RbSnF3 (R3c) by rev-vdW-DF2 => magnetic moment per atom 0.0 μB/atom
Rb2TeI2Cl4 (I4/mmm) by r2SCAN+rVV10 => magnetic moment per atom 0.0 μB/atom
Ca3Ru(CN)4 (P-1) by LDA => magnetic moment per atom 0.0 μB/atom
CaHgCl4 (P2_1/c) by r2SCAN => magnetic moment per atom 0.0 μB/atom
Ni2AlSi3 (P-4m2) by r2SCAN => magnetic moment per atom 0.0 μB/atom
Ca4MnO6 (R-3c) by r2SCAN => magnetic moment per atom 0.0 μB/atom
SrGaAsO (P63mc) by r2SCAN => magnetic moment per atom 0.0 μB/atom
HoPd2Si2 (I4/mmm) by r2SCAN (remark: 4f moments left out) => magnetic moment per atom 0.0 μB/atom
CuMnInSe2 (Cm) by r2SCAN => magnetic moment per atom 0.0 μB/atom
Ca2WH7 (C2/m) by r2SCAN => magnetic moment per atom 0.1 μB/atom
Zr6RuSb2 (P-62m) by r2SCAN => magnetic moment per atom 0.0 μB/atom
Ba2MgMoN4 (P21) by r2SCAN => magnetic moment per atom 0.0 μB/atom
Li2BeH4 (Pmn2_1) by r2SCAN => magnetic moment per atom 0.0 μB/atom
URuGe (Pnma) by r2SCAN => magnetic moment per atom 0.0 μB/atom
defect chalcopyrite HgIn2Se4 by HSE06 => magnetic moment per atom 0.0 μB/atom
Sr4N2Te (P2/m) by r2SCAN+rVV10 => magnetic moment per atom 0.0 μB/atom
Sc2TiAg3C2 (R-3m) by r2SCAN => magnetic moment per atom 0.0 μB/atom
KMgVO4 (Cmcm) by r2SCAN => magnetic moment per atom 0.0 μB/atom
ThOs (Pm-3m) by r2SCAN+rVV10 => magnetic moment per atom 0.0 μB/atom
RbHTe (R3m) by r2SCAN+rVV10 => magnetic moment per atom 0.0 μB/atom
Ti3ZnN (Cmcm) by r2SCAN => magnetic moment per atom 0.0 μB/atom
Na3BaTl2 (P6/mmm) by PBEsol => magnetic moment per atom 0.0 μB/atom
Sr5Hg7Ti12O36 (Immm) by r2SCAN => magnetic moment per atom 0.0 μB/atom
NaLi2PH2 (P2_1/m) by r2SCAN+rVV10 => magnetic moment per atom 0.0 μB/atom
LiCo2FeO6 (P1) by r2SCAN+U => magnetic moment per atom 0.0 μB/atom
CaBC5 (C2) by r2SCAN => magnetic moment per atom 0.0 μB/atom
Li2NiRu3Si2 (R-3m) by r2SCAN (remark: the magnetic order is undecided) => magnetic moment per atom 0.1 μB/atom
GeIr2Se2S (Pc) by r2SCAN+rVV10 => magnetic moment per atom 0.0 μB/atom
Na3Dy(BO3)2 (P2_12_12_1) by r2SCAN (remark: 4f moments left out) => magnetic moment per atom 0.0 μB/atom
SnTa2MoS6 (P-6m2) by LDA => magnetic moment per atom 0.0 μB/atom
Co3PtN (Pm-3m) by r2SCAN => magnetic moment per atom 1.1 μB/atom
MgAs2O6 (P-31m) by r2SCAN+rVV10 => magnetic moment per atom 0.0 μB/atom